compound	space group	method	result
tetragonal PtNi3Y2As4	P-4m2	DFT-r2SCAN	shortest Ni–As bond length 2.30 angstrom; shortest Pt–As bond length 2.49 angstrom; shortest Y–As bond length 3.12 angstrom
Mg13Rh	C2/m	DFT-r2SCAN	(ρλ)_max (worst transport axis) 20.7 ×10⁻¹⁶ Ω m²
monoclinic ferric phosphate	P2_1/c	r2SCAN+U	mh* (∥ b) 5.6 mₑ; hole effective mass mh* at 24° from the (100) normal 11 mₑ; hole mass 2° off [10−1] 19 mₑ
monoclinic NiAgF5	C2/c	r2SCAN+U shifted to the HSE06 gap	RI at 589 nm (54° from the c axis) 1.74; refractive index at 589 nm in a direction 32° from the a axis 2.15; RI at 589 nm (along b) 3.24